MS0 predicts that Sc substituting for Y in Y2Co3Ge in R-3m (1 in 8) has a D(E) averaged from about 0.4 eV below to about 0.4 eV above EF of 0.917 states/eV per atom. HSE06 gives the W_Ti defect in ScTiIr in #157 (1 in 9) a D(E) averaged from about 0.4 eV below to about 0.4 eV above EF of 0.676 states/eV per atom. r2SCAN+rVV10 gives CaCuO2 in #65 a D(E) averaged from about 0.4 eV below to about 0.4 eV above EF of 0.267 states/eV per atom. r2SCAN gives the Ag_Au defect in Ca4AuBi3 in #123 (1 in 4) (remark: doubtful) a D(E) averaged from about 0.4 eV below to about 0.4 eV above EF of 0.292 states/eV per atom.